crystal & space group & theory & result \\
\hline
V9O21(PO4) & I-4 & hybrid DFT (HSE06) & calculated band gap Eg 1.87 eV \\
Sc3Zr3PdTe2 & P-62m & DFT (r2SCAN) & average atomic basin volume of scandium from Bader analysis 12.3 Å3; average atomic basin volume of zirconium from Bader analysis 21.3 Å3; average atomic basin volume of palladium from Bader analysis 29.1 Å3; average atomic basin volume of tellurium from Bader analysis 32.3 Å3 \\
Ta2PdS6 & C2/m & HSE06 + SOC & me* 0.46 m_e \\
TaNi12Ga3 & P4/mmm & DFT (r2SCAN) & gallium 4p occupation number per atom 2.5; barycentre of the filled part of the Ga 4p band referenced to the Fermi energy -4.32 eV \\
RbPbSb & Pnma & r2SCAN+rVV10 & hull distance 0.0 meV atom⁻¹; cohesion energy 2.66 eV per atom; calculated density 5.97 g/cm3; ΔHf (incl. SOC) -0.408 eV per atom \\
Na3PO4·3H2O & R3 & DFT (r2SCAN) & formation enthalpy -1.68 eV per atom \\
Ta2NbPd & P4/mmm & DFT (r2SCAN) & modulus of rigidity 58.8 GPa; Young's modulus E 161 GPa; Poisson ratio 0.37; calculated density 13.5 g/cm3; bulk modulus 203 GPa; universal anisotropic index 0.27 \\
TaPt6Cu & P4/mmm & DFT (r2SCAN) & tantalum 5d occupation number per atom 3.8; barycentre of the filled part of the Ta 5d band referenced to the Fermi energy -4.06 eV; platinum 5d occupation number per atom 8.9; barycentre of the filled part of the Pt 5d band referenced to the Fermi energy -3.67 eV; copper 3d occupation number per atom 9.8; barycentre of the filled part of the Cu 3d band referenced to the Fermi energy -1.99 eV \\
RbGeH & P21/m & r2SCAN+rVV10 & DOS effective mass m*_DOS (holes) 2.1 m_e; effective DOS Nv (T = 300 K) 7.8e+19 cm⁻³; energy offset between the first and second valence bands 0.64 eV \\
RhIrPt2 & I-4m2 & DFT (r2SCAN) & R(450 nm) 76 %; R(550 nm) 79 %; R(633 nm) 79 %; R(650 nm) 80 % \\
Hf3Ni20B6 & Fm-3m & DFT (r2SCAN) & formation enthalpy -0.44 eV per atom \\
Ba3Rh2Zn4 & C2/m & DFT (r2SCAN) & imaginary part of the dielectric constant due to interband transitions at 3 eV 7.6; imaginary part of the dielectric constant due to interband transitions at 5 eV 4.0 \\